compound, space group, system, theory, result
CuPt₂W, P4/mmm, -, rev-vdW-DF2, Debye characteristic temperature from elastic data 335.3 K
ZnTa₂C, R3̄m, -, HSE06, cell volume per atom 14.3 Å³/atom
Ge₂BiInSe₅, Cm, -, HSE06, formation energy per atom -0.31 eV per atom
MnCo, Pmmn, on the lattice of MnIr, PBEsol, average distance from each atom to its closest neighbor 2.548 Å; average Co-site bond length (12 nearest neighbors) 2.595 Å